First-principles data

crystal; symmetry; functional; formation enthalpy [eV/atom]
tetragonal Ta2Ir5RuC4; I4/mmm; r²SCAN; 0.7